First-principles data

Crystal  Symmetry  System  Method  Shortest Co–P bond length, q = -2 [angstrom]  Co displacement from the ideal lattice site, charge state -2 [angstrom]
tetragonal InAlP<sub>2</sub>  P-4m2  In-site Co (CoIn)  r2SCAN meta-GGA  2.30  0.12